1. aqueous conversion of [Sn(OH)4(H2O)2] and C2H8O7P2 into [Sn(C2H6O7P2)(OH)2(H2O)2] with elimination of 2 H2O, ligand, in any protonation state: 1-hydroxyethane-1,1-diphosphonate: LC-ωPBE-D3(BJ)/SMD//B3LYP-D4 with no outer waters (remark: not checked against measurements, and ωB97M-V/SMD's mean absolute error on binding constants is 8.1 log units) log10 equilibrium constant (25 °C) 16.8